DFT results

crystal, space group, system, theory, remark, result
"amorphous In2O3 after uptake of one water molecule (molecular, or dissociative to give two OH)", -, mean over sites next to voids, HSE, "a learned potential made the glass; not checked against measurements, and a related check on crystals missed", ΔE(molecule → 2 OH) -0.58 eV
gas-phase proton-transfer reaction SiH4 + HI → SiH3I + H2, -, -, CCSD(T)//ωB97X-D3(BJ), -, enthalpy change from reactants to products at 298 K -61.8 kJ/mol
GaN, P63mc, "wurtzite structure, under a constant hydrostatic pressure of 4 GPa, in shear on (0001) along [1-100], other stresses relaxed, stress and strain counted from the hydrostatic state", r²SCAN, -, enthalpy of deformation (21% strain in shear) 139.1 meV atom⁻¹; enthalpy of deformation (24.5% strain in shear) 184.5 meV atom⁻¹; enthalpy of deformation (28% strain in shear) 233.6 meV atom⁻¹; enthalpy of deformation (31.5% strain in shear) 285.0 meV atom⁻¹; enthalpy of deformation (33% strain in shear) 306.8 meV atom⁻¹; enthalpy of deformation (35% strain in shear) 336.4 meV atom⁻¹
amorphous InGaO_x (In/Ga = 1/2), -, "O atom (bonded to 1 In and 2 Ga at 1.82 to 2.08 Å), defect-free, melt-quenched sample 2", r²SCAN with semicore states, such values missed their lab check; a learned potential made the glass, ¹⁷O quadrupole coupling constant (C_Q) 4.85 MHz
W, No. 229, boron interstitial, r²SCAN, not checked against measurements, defect formation energy relative to the lowest-energy B site 0.00 eV
non-crystalline In–Ga–Zn oxide with [In]:[Ga]:[Zn] = 1:3:6, -, "Ga atom (bonded to 4 O; 3.76 Å from the defect) at an O vacancy (charge +2; the missing O was bonded to 1 Ga and 3 Zn; nearest metals Zn at 2.1 Å, Zn at 2.4 Å, Ga at 2.5 Å, Ga at 2.9 Å and Zn at 3.2 Å)", r²SCAN, "such values missed their lab check; a learned potential made the glass; the structure isn't a minimum in HSE06; includes a lasting rearrangement of the glass; the sign means little, as η is near 1", ⁷¹Ga NMR quadrupolar coupling parameter C_Q 19.7 MHz; asymmetry η_Q of the quadrupole coupling tensor 0.93
P-4m2 Si3Ge with 3.12% of the Ge atoms replaced by P (3.8×10²⁰ cm⁻³), -, "ordered alloy phase, periodic dopants in the neutral charge state, lattice vectors of the r2SCAN-relaxed undoped host", r²SCAN, "not checked against measurements; rough, as the carriers share unlike valleys", mean normal strain (ε_xx + ε_yy + ε_zz)/3 on freeing the cell -0.098 %; stress-free strain along c -0.014 %; in-plane lattice strain (⊥ c) on relaxing the cell -0.140 %; linear lattice strain per unit dopant concentration -2.60 Å3; theoretical bandgap shift caused solely by the dopants' lattice strain -0.013 eV
Mo(110) surface with a 1/2 ML (2×1) oxygen overlayer in threefold sites, -, "surface Mo atom (bonded to O and 10 Mo, and to O and C of the adsorbate; 1.1 Å below the adsorbate-free surface's top heavy atom) beside intact adsorbed butanal, adsorption density 0.89 nm⁻²", r²SCAN+rVV10, -, internuclear distance of the molybdenum-oxygen bond 2.09 Å; shortest Mo–Mo bond length 2.59 Å; max. Mo-Mo bond distance 3.20 Å; bond length between surface Mo and adsorbate O 2.06 Å; bond length between surface Mo and adsorbate C 2.37 Å